We ran HSE06@PBE on a two-dimensional (2D) nanosheet of GeSb2S2Te2 (remark: doubtful) and found that its CBM depth below vacuum is 4.41 eV. We ran PBEsol on a two-dimensional (2D) nanosheet of gallium monoselenide (GaSe) and found that its CBM depth below vacuum is 3.78 eV. When a two-dimensional (2D) nanosheet of ordered In0.5Ga0.5Se (in-plane ε_xx = ε_yy = +1.5%) is calculated with PBE0@PBE (remark: doubtful), the CBM depth below vacuum is 4.09 eV. When a sheet of Mo2Se3S is calculated with HSE03 (remark: doubtful), the CBM depth below vacuum is 4.14 eV. We ran BLYP+D3 on a two-dimensional (2D) nanosheet of Al6TeSe3S2 (remark: doubtful) and found that its CBM depth below vacuum is 3.35 eV. When a sheet of Mo2SeS3 is calculated with HSE06@PBE (remark: doubtful), the CBM depth below vacuum is 3.37 eV. When a sheet of SnSSe (-1% biaxial strain in its plane) is calculated with HSE06@PBE (remark: doubtful), the CBM depth below vacuum is 5.06 eV. When a sheet of HfSe2 is calculated with HSE06, the CBM depth below vacuum is 4.77 eV. When a two-dimensional (2D) nanosheet of LiBiCl4 is calculated with HSE06@PBE, the CBM depth below vacuum is 4.21 eV. When a two-dimensional (2D) nanosheet of Mo3S4Te2 is calculated with PBE (remark: doubtful), the CBM depth below vacuum is 3.33 eV. We ran PBEsol on a two-dimensional (2D) nanosheet of In2GaSe3 (uniaxial Δa/a_0 = -0.5%, with a the shortest lattice vector) and found that its CBM depth below vacuum is 4.21 eV. When a sheet of MgHgBr4 is calculated with r2SCAN, the CBM depth below vacuum is 4.79 eV. We ran PBE+D2 on a two-dimensional (2D) nanosheet of indium(II) sulfide (InS) (uniaxially strained in-plane by +1.6%, normal to a shortest lattice vector, remaining dimensions unchanged) and found that its CBM depth below vacuum is 4.75 eV. We ran PBEsol on a two-dimensional (2D) nanosheet of arsenic(III) selenide (As2Se3) (uniaxial Δa/a_0 = +1.6%, with a the shortest lattice vector) and found that its CBM depth below vacuum is 3.78 eV. We ran HSE06@PBE on a two-dimensional (2D) nanosheet of ZnBi2Te4 and found that its CBM depth below vacuum is 4.29 eV. We ran PBE on a two-dimensional (2D) nanosheet of WSTe (remark: doubtful) and found that its CBM depth below vacuum is 3.85 eV. We ran LDA on a two-dimensional (2D) nanosheet of cadmium dichloride (CdCl2) (uniaxially strained in-plane by +3%, normal to a shortest lattice vector) and found that its CBM depth below vacuum is 4.36 eV. When a two-dimensional (2D) nanosheet of Ga8Te2Se5S is calculated with PBE+rVV10L, the CBM depth below vacuum is 3.83 eV. We ran r2SCAN on a two-dimensional (2D) nanosheet of tungsten(IV) oxide (WO2) and found that its CBM depth below vacuum is 5.12 eV. We ran LDA on a two-dimensional (2D) nanosheet of copper tungsten sulfide (Cu2WS4) and found that its CBM depth below vacuum is 4.26 eV. We ran PBE on a two-dimensional (2D) nanosheet of ordered In0.5Ga0.5S (at the lattice parameters of InGaSe2) and found that its CBM depth below vacuum is 4.95 eV. We ran revPBE on a sheet of CrI2 and found that its CBM depth below vacuum is 4.25 eV. When a sheet of ScCl3 is calculated with revPBE, the CBM depth below vacuum is 4.08 eV. We ran PBE on a two-dimensional (2D) nanosheet of GeSSe (in-plane ε_xx = ε_yy = +4%) (remark: doubtful) and found that its CBM depth below vacuum is 6.14 eV.